Calculated properties

Task: estimate the MS-B86bl result for rhombohedral ordered Hg0.25Zn0.75S0.25Te0.75 (R3m) (biaxial ε∥ = -0.75%, (0001) plane).
Answer: calculated band gap 0.0 eV

Task: estimate the DFT (LDA) result for hexagonal Cu3Co2Zr3 (P-62m) (-1.5% axial strain in the [0001] direction).
Answer: density of states within about 0.2 eV of the Fermi level 0.872 states/eV per atom

Q: What does MACE-MPA-0 (machine-learned potential) give for hexagonal PbCsSb (P6_3mc)?
A: The lowest optical phonon at the zone centre (negative if imaginary) is 22.68 cm⁻¹.

Task: estimate the DFT-r2SCAN result for monoclinic NbO2 (C2/m).
Answer: density of states within about 0.4 eV of the Fermi level 0.266 states/eV per atom, shear modulus (Hill average) 59.40 GPa, Young's modulus (Hill average) 160.8 GPa, energy relative to the I41/a structure 43.70 meV/atom, Poisson's ratio (Hill average) 0.353 and longitudinal speed of sound in a polycrystal 7.159 km/s
Experimentally, NbO2 (tetragonal, I41/a) has a shear modulus of 97.19 GPa (296 K, Hill average from single-crystal constants, ultrasonic pulse), a Poisson's ratio of 0.318 (298 K, Hill average from single-crystal constants, ultrasonic pulse) and a longitudinal speed of sound of 7.877 km/s (298 K, Hill average from single-crystal constants, ultrasonic pulse).

Task: estimate the DFT-r2SCAN result for orthorhombic Pt7Mn (Cmmm) (biaxial ε∥ = -1.5%, (001) plane).
Answer: density of states within about 0.2 eV of the Fermi level 1.048 states/eV per atom, spin polarisation near the Fermi level 15.11 % and largest spin moment on one atom 3.904 μB

Q: What does r2SCAN+D3(BJ) give for monoclinic C30H18 (C2/c)?
A: The electron effective mass is 1.20 m_e.

Q: What does MACE-MPA-0 (machine-learned potential) give for monoclinic Ag2CoY8 (C2/m)?
A: The bulk modulus is 53 GPa.

Q: What does DFT-r2SCAN give for rhombohedral AgLi2AsI6 (R-3) (at a pressure of 4 GPa)?
A: The volume is 28 Å³/atom.